In6P4AsSb [P3m1], Si substituting for As, 1 in 4
functional: DFT-r2SCAN
remark: doubtful
substitution energy: 1.3 eV